Calculations on GeSi3 (#115) with DFT (r2SCAN) yield a temperature derivative of the valence band maximum energy at room temperature without thermal expansion of 0.12 meV/K, a zero-point renormalization of the valence band maximum at fixed lattice parameters of 29 meV and a VBM renormalization at room temperature without thermal expansion of 51 meV.
With DFT (r2SCAN), we obtain for chalcopyrite CuAlS2 (I-42d) a slope of the CB edge energy vs. temperature at room temperature in a fixed cell of -0.26 meV/K, a fixed-lattice zero-point renormalisation of the conduction band edge of -54 meV and a CBM renormalization at room temperature without thermal expansion of -107 meV.
With DFT (r2SCAN), we obtain for Al5P3Se3 (#25) a temperature derivative of the valence band maximum energy at room temperature without thermal expansion of 0.36 meV/K, a zero-point renormalization of the valence band maximum at fixed lattice parameters of 73 meV and a VBM renormalization at room temperature without thermal expansion of 149 meV.
With DFT (r2SCAN), we obtain for δ-SrSiO3 a slope of the CB edge energy vs. temperature at room temperature in a fixed cell of -0.39 meV/K, a fixed-lattice zero-point renormalisation of the conduction band edge of -202 meV and a CBM renormalization at room temperature without thermal expansion of -269 meV.
Calculations on BaCuScTe3 (#63) with DFT (r2SCAN) yield a temperature derivative of the valence band maximum energy at room temperature without thermal expansion of -0.02 meV/K, a zero-point renormalization of the valence band maximum at fixed lattice parameters of 13 meV and a VBM renormalization at room temperature without thermal expansion of 6 meV.